We ran LAK on YVCu2Si4 (space group P4mm) (remark: doubtful: it includes the strain energy of another functional's geometry) and found that its heat of formation is -0.22 eV/atom.
When Lu4PtAuAg2 (space group R-3m) is calculated with DFT (r2SCAN) (remark: doubtful: it includes the strain energy of another functional's geometry), the heat of formation is -0.79 eV/atom.
When LiMnC2O6 (space group R32) is calculated with DFT-PBE, the heat of formation is -1.52 eV/atom.
When ZrTe2O8 (space group P-3m1) is calculated with DFT-PBE (remark: doubtful: it includes the strain energy of another functional's geometry), the heat of formation is -1.21 eV/atom.
We ran PET-MAD-S 1.6 (machine-learned potential) on GaAlNSb (space group R3m) (remark: doubtful: it includes the strain energy of another functional's geometry) and found that its heat of formation is -0.13 eV/atom.
We ran SevenNet-l3i5 (machine-learned potential) on BiAlO3 (space group I4/mcm) and found that its heat of formation is -2.06 eV/atom.
When Ge3NiP3 (space group P2_1) is calculated with DFT-PBE, the heat of formation is -0.14 eV/atom.
When RbPbI2Br (space group Pmmm) (input space group Pmmm, No. 47) is calculated with DFT-PBEsol, the heat of formation is -1.17 eV/atom.
We ran PET-MAD-S 1.6 (machine-learned potential) on Sn5Ge3Si2 (space group Cm) and found that its heat of formation is 0.09 eV/atom.
When ordered ZnSe0.25Te0.75 (space group P3m1) is calculated with SevenNet-l3i5 (machine-learned potential), the heat of formation is -0.52 eV/atom.
We ran DFT (LDA) on ordered Ta0.5Nb0.5Bi (space group Pc) (remark: doubtful: it includes the strain energy of another functional's geometry) and found that its heat of formation is 0.33 eV/atom.
We ran PET-OMat-S (machine-learned potential) on CaFeCoSb2 (space group I-4m2) (remark: not the ground state) and found that its heat of formation is -0.25 eV/atom.
We ran DFT-PBEsol on RuCoIr (space group P3m1) (remark: not the ground state) and found that its heat of formation is 0.09 eV/atom.
We ran DFT-PBEsol on K2WAuF6 (space group Fm-3m) (remark: doubtful: a missing or small moment may come from starting with too little spin, or none) and found that its heat of formation is -1.93 eV/atom.
When AgCuCl2 (space group P4/mmm) is calculated with DFT-PBE, the heat of formation is -0.30 eV/atom.
When HfSnGe2O8 (space group P2/m) is calculated with DFT-PBEsol, the heat of formation is -2.19 eV/atom.